an H atom in an interstitial position near the boundary between nitrided SiO2 and 4H-SiC polar faces (3.5 Å inside amorphous SiO2 from interface 1 between nitrided SiO2 and the (0001) Si face of 4H-SiC, coordinated by 1 O (q = +1) or 1 Si (q = -1)) was studied in DFT-r2SCAN (remark: one site in one model; its depth differs with its charge; the same calculation in HSE06 missed its lab check), where its transition level above valence band of 4H-SiC (+1/-1) equals 1.83 eV.